First-principles data

[TASK] O vacancy with 2 F atoms added near the interface between Si4O5N2 and Si(001), 0.3 Å into the a-Si4O5N2 from interface 1 (remark: one site in one model; one charge is only metastable; its depth differs with its charge; the same calculation in HSE06 missed its lab check): thermodynamic charge-state transition energy (+2/+1) from the top of the silicon valence band = -0.60 eV, thermodynamic charge-state transition energy (+2/0) from the top of the silicon valence band = -1.08 eV, thermodynamic charge-state transition energy (+1/0) from the top of the silicon valence band = -1.55 eV
[r2SCAN meta-GGA] a regular Si-Si bond with added N near the interface of SiO2 on Si(001), 0.2 Å into the amorphous SiO2 from interface 2 (remark: one site in one model; one charge is only metastable; its rebonding leaves an atom further out short of a bond; the same calculation in HSE06 missed its lab check): thermodynamic charge-state transition energy (0/-1) from the top of the silicon valence band = 0.79 eV